Simulation summary

Calculations on GaMnB (Imma) with r²SCAN yield a density of 6.44 g/cm³, an energy above competing phases of 50 meV/atom, a cohesive energy of 4.35 eV/atom and a states at Fermi level of 0.34 per eV per atom. Calculations on Sc₄Si₃ (Cmcm) with r²SCAN yield a density of 3.30 g/cm³, an energy above competing phases of 67 meV/atom, a cohesive energy of 5.07 eV/atom and a states at Fermi level of 0.56 per eV per atom. With r²SCAN, we obtain for WBa₂PN₅ (P2₁/c) a density of 5.89 g/cm³, an energy above competing phases of 67 meV/atom and a cohesive energy of 5.32 eV/atom. Calculations on Zr₂CuN₃ (Immm) with r²SCAN yield a density of 6.59 g/cm³, an energy above competing phases of 100 meV/atom and a cohesive energy of 6.25 eV/atom. With r²SCAN, we obtain for Ru₃Ba₂O₉ (I23) a density of 5.76 g/cm³, an energy above competing phases of -6 meV/atom, a cohesive energy of 5.27 eV/atom and a states at Fermi level of 0.12 per eV per atom. With r²SCAN+rVV10, we obtain for RuYO₄ (P2/c) a density of 5.91 g/cm³ and a cohesive energy of 6.07 eV/atom. Calculations on Ru₂MnSe₅ (Cmc2₁) with r²SCAN+rVV10 yield a density of 7.32 g/cm³, an energy above competing phases of 55 meV/atom, a cohesive energy of 4.38 eV/atom and a states at Fermi level of 0.03 per eV per atom. Calculations on Fe₃NiO₅F (P2) with r²SCAN+U yield a density of 5.26 g/cm³. Calculations on SrMnGa2O6 (P42/mmc) with r²SCAN+U yield a density of 5.11 g/cm³ and an energy above competing phases of 184 meV/atom. Calculations on Y₂Sr₂O₅ (P2₁/m) with r²SCAN yield a density of 5.20 g/cm³, an energy above competing phases of 34 meV/atom and a cohesive energy of 6.34 eV/atom. Calculations on TiSn3O5 (P21/c) with r²SCAN+rVV10 yield a density of 5.34 g/cm³ and a cohesive energy of 5.34 eV/atom. With r²SCAN, we obtain for Nb4AlC2 (Cmcm) a density of 7.14 g/cm³, an energy above competing phases of 46 meV/atom, a cohesive energy of 6.91 eV/atom and a states at Fermi level of 0.41 per eV per atom. With r²SCAN, we obtain for Al₄O₅ (C2/c) a density of 3.14 g/cm³, an energy above competing phases of 151 meV/atom and a cohesive energy of 6.09 eV/atom. Calculations on ZnCu₂As₂ (R3̄m) with r²SCAN+rVV10 yield a density of 6.40 g/cm³, an energy above competing phases of 57 meV/atom, a cohesive energy of 3.28 eV/atom and a states at Fermi level of 0.28 per eV per atom. Calculations on Sc4B3Bi (Pcca) with r²SCAN yield a density of 5.39 g/cm³, an energy above competing phases of 73 meV/atom, a cohesive energy of 5.30 eV/atom and a states at Fermi level of 0.53 per eV per atom. Calculations on pyroxmangite (MnSiO3) (P-1) with r²SCAN+U yield a density of 3.75 g/cm³ and an energy above competing phases of -5 meV/atom. Experiment gives MnSiO3 (rhodonite, P-1) a density of 3.57 g/cm³ (natural mineral, Honshu, may contain Ca).